Formula  Symmetry  Method  Result
NiPtAl12  P-1  PET-OMat-S (machine-learned potential)  volume 15 Å³/atom
GaAl8Si  #1  GAM  formation energy 0.0 eV/atom
C4H9NO4Te  #7  rVV10  volume 10 Å³/atom
HgPt2Sc  #123  vdW-DF3-opt2  volume 17 Å³/atom